Simulation summary

Calculations on a neutral vacant sulfur site (Va_S) in Hg2SSe [P-4m2, no. 115] (pure-element reservoirs, 32-atom supercell) with r2SCAN yield a formation energy of 1.24 eV.
Calculations on the (0001) C40 tantalum disilicide surface (11.0-Å-thick slab) with PBE yield a mean distance to the nearest neighbour of 2.594 Å, a distance between the film's outermost nuclei of 8.995 Å and a shortest distance between two atoms of 2.540 Å.
Calculations on zinc incorporated on the gallium sublattice (Zn_Ga) (site 2 of 5) in AlGa5As6 [P3m1, no. 156] (1/15 substitution) with AM05 (remark: doubtful: it includes the strain energy of another functional's geometry) yield a substitution energy of 0.86 eV.
With PBE+D3(BJ), we obtain for a nanosheet of In2TeSe [Cm, no. 8] (2L) a cleavage energy of 0.31 J/m².